Calculated properties

Compound; System; Functional; Remark; Result
4H-CSi; nearest-neighbor O_C–V_Si pair, 4H polytype, charge -1, spin 1/2, on the hexagonal site of C and the quasi-cubic site of Si, about C1 symmetry, nucleus: C with 3 Si at 1.78 to 1.80 Å, 3.33 Å from the atom with the most spin; r²SCAN on HSE06 geometries; in a test radical the isotropic part was over 25% off the all-electron value; "carbon-13 contact hyperfine coupling 21.2 MHz; dipolar ¹³C hyperfine coupling constant T (A∥ = a_iso + 2T) 4.75 MHz"
cubic diamond (C); F_C defect, charge -1, spin 1, about C3v symmetry, nucleus: C with 3 C at 1.46 to 1.48 Å, with the most spin, mean of 3 alike; PBEsol on HSE06 geometries; -; "carbon-13 contact hyperfine coupling 60.2 MHz; dipolar ¹³C hyperfine coupling constant T (A∥ = a_iso + 2T) 26.4 MHz; net spin within the atom's Voronoi cell 0.444 electrons"